Calculated properties

PZT 50/50 in Cm, under biaxial strain of -4.5% in the (010) plane, other dimensions fixed by MACE-MPA-0 (machine-learned potential) => lowest optical phonon at the zone centre (negative if imaginary) 26.74 cm⁻¹
Ba3As2O8 in R-3m by DFT-r2SCAN => static dielectric constant 19
nickel aluminum carbide Ni8Al3C in P422 by DFT-PBEsol => bulk modulus 159 GPa
LiNi2P2 in I4/mmm by DFT-HSE06 => density of states within about 0.2 eV of the Fermi level 0.370 states/eV per atom